Simulation summary

When Ba3AsClBr2 (space group P4/mmm) is calculated with PBEsol, the c13 is 7.63 GPa, the c33 is 70.61 GPa, the c44 is 9.58 GPa, the isotropic Poisson ratio (VRH) is 0.268, the polycrystalline longitudinal sound velocity is 3.484 km s⁻¹ and the aggregate shear-wave velocity V_S is 1.963 km s⁻¹.